Calculated properties

Formula & Symmetry & System & Theory & Remark & Result \\
\hline
4H-carborundum & - & substitutional Nb impurity at the Si site (Nb_Si), -1 charge state with 2 unpaired electrons, at the Si k site of the 4H polytype, orientationally averaged, excluding scattering by free carriers & r2SCAN + T-matrix and Boltzmann transport & this method missed its lab check on dopants that give free carriers; the defect's scattering is probably a little low; leaves out scattering by the defect's spin or reorientation; rough, as its electronic state depends on the k-points & lattice thermal conductivity at 300 K (1e17 defects/cm³) 425 W/(m K); lattice thermal conductivity at 300 K (1e18 defects/cm³) 398 W/(m K); lattice thermal conductivity at 300 K (1e19 defects/cm³) 307 W/(m K); lattice thermal conductivity at 300 K (1e20 defects/cm³) 162 W/(m K) \\
ZnInGaO4 & R3m & As on O's site, ordered model, (1 Ga + 3 Zn)-coordinated O site, neutral, 1 unpaired electron, 1e20 defects/cm³ & HSE06 (partly with r2SCAN force constants) + T-matrix and Boltzmann transport & the same calculation in r2SCAN missed its lab check; leaves out scattering by the defect's spin or reorientation; the real, disordered material conducts heat much less well & lattice thermal conductivity at 300 K (perpendicular to c) 15.5 W/(m K); lattice thermal conductivity at 300 K (along c) 10.6 W/(m K) \\